Computed values

| Compound | Space group | Case | Theory | Remark | ΔEf [eV per atom] | expt. |
|---|---|---|---|---|---|---|
| tetragonal ScSi2NbO8 | No. 119 | - | PBE | - | -2.85 | - |
| orthorhombic TaTlO4 | No. 36 | - | PBE | - | -1.88 | - |
| monoclinic B5N2Sb2As | No. 5 | - | PBEsol | - | 0.24 | - |
| α-silicon nitride | - | - | PBE+D3 | doubtful: it includes the strain energy of another functional's geometry | -1.26 | formation enthalpy -850.9 kJ/mol (α) |
| trigonal NiCr3Sb4 | No. 164 | - | LDA | doubtful: it includes the strain energy of another functional's geometry | 0.19 | - |
| MgSn3 | P63/mmc | - | PBEsol | - | -0.08 | - |
| tetragonal ordered PbS0.2Se0.2Te0.6 | No. 107 | - | LDA | - | -0.47 | - |
| cubic LiNaSiH6 | No. 216 | - | PET-OMAD-S (machine-learned potential) | - | -0.12 | - |
| Sr3LaSi8 | R32 | - | SevenNet-0 (machine-learned potential) | - | -0.42 | - |
| BaPbSn2O6 | Amm2 | - | MACE-MPA-0 (machine-learned potential) | - | -1.93 | - |
| rhombohedral In2Sc2YN5 | No. 160 | - | RPBE | doubtful: it includes the strain energy of another functional's geometry | -0.78 | - |
| orthorhombic Fe4Cd4CO | No. 47 | - | PBEsol | - | 0.70 | - |
| GeInSbTe4 | - | sheet | PBEsol | - | -0.12 | - |
| rhombohedral TiPbSe3 | No. 160 | - | rev-vdW-DF2 | - | -0.77 | - |
| NaSbO3 | Pm-3m | - | PBE | - | -1.47 | - |
| rhombohedral In3Ge2 | No. 166 | - | optB88-vdW | - | 0.17 | - |
| orthorhombic PbGeS4 | No. 65 | - | PBE | - | 0.13 | - |
| rhombohedral NiHfSi4 | No. 166 | - | r2SCAN | doubtful: it includes the strain energy of another functional's geometry | -0.34 | - |
| orthorhombic ordered Cd0.75Zn0.25S0.75Se0.25 | No. 46 | - | LDA | doubtful: it includes the strain energy of another functional's geometry | -0.68 | - |
| Mg2CdZnTe4 | P3m1 | P3m1 order with 10% unlike pairs | PBEsol | - | -0.59 | - |
| monoclinic V2WNbO8 | No. 10 | - | PBE | - | -2.33 | - |
| BiSb3Se6 | - | sheet | PBE | - | -0.28 | - |
| oP10-chromium tetraboride | - | - | PBEsol | - | -0.35 | - |
| monoclinic TaWTiC3 | No. 15 | - | PET-OMat-S (machine-learned potential) | - | -0.51 | - |